With PBEsol+DMFT at 600 K with a fixed double counting, paramagnetic, we obtain for MoTiC2 in R-3m, rhombohedral a paramagnet's gap by DMFT of 0.0 eV, a mass enhancement by DMFT of 1.09, an electronic heat capacity coefficient γ by DMFT, per formula unit of 3.4 mJ/(mol K²), a largest instantaneous local moment along one axis by DMFT of 1.73 μB and a paramagnet's largest lasting local moment along one axis by DMFT of 0.09 μB.
Calculations on HfVZn2 in P3m1 with r2SCAN meta-GGA yield a volume of 16.1 Å³ per atom.
Calculations on Zr2TaTc4C3 in I4/mmm with r2SCAN meta-GGA yield a density of 9.93 g/cm³, a cohesive energy of 7.22 eV/atom and a states at Fermi level of 0.441 per eV per atom.
Calculations on WBaS4 in I4_1/a, tetragonal with r²SCAN+rVV10 yield a volume of 28.2 Å³ per atom.
With r2SCAN meta-GGA, we obtain for OsNbO4 in Pca21 a volume of 11.0 Å³ per atom.
Calculations on Bi2Fe2O5 in Cc with r²SCAN+U+rVV10 yield a net magnetic moment of 0.00 μB per atom.
Calculations on ZrCu3O4 in P-1, triclinic with r2SCAN meta-GGA yield a largest atomic moment of 0.60 μB, a magnetisation of 0.00 T, a size of the spin polarisation at Fermi level of 0.00 % and a lead of parallel spins over the best other order of -32 meV per magnetic atom.
With r2SCAN meta-GGA, we obtain for ZnPd2Ni in P4/mmm, tetragonal a shear modulus of 45 GPa and a Young's modulus of 124 GPa.
Calculations on a (1 1 0) slab of Co2MoTiSi2 in I-42d, tetragonal (spin polarization neglected) with r²SCAN+rVV10 yield a surface energy of 3.08 J/m².
With r2SCAN meta-GGA, we obtain for Hf3AlN5 in P2_1/m, monoclinic a formation energy of -1.79 eV per atom.
Calculations on MgKP in P4/nmm, tetragonal with r²SCAN+rVV10 yield a density of 2.12 g/cm³, an energy above competing phases of -172 meV/atom and a cohesive energy of 2.91 eV/atom.
Calculations on AlPSe4 in I-4 with HSE06 hybrid DFT yield a calculated least direct gap of 2.63 eV.
Calculations on Hg4PoTe3 in Cm, monoclinic with r²SCAN+rVV10 yield a net magnetic moment of 0.00 μB per atom.
Calculations on SnBa2GeO6 in P-3m1, trigonal with r2SCAN meta-GGA yield a net magnetic moment of 0.00 μB per atom.
With HSE06 hybrid DFT, we obtain for K15Zr8ClO24 in P1 a volume of 18.2 Å³ per atom.
Calculations on TiGaBa3N4 in C2, monoclinic with r2SCAN meta-GGA yield a net magnetic moment of 0.00 μB per atom.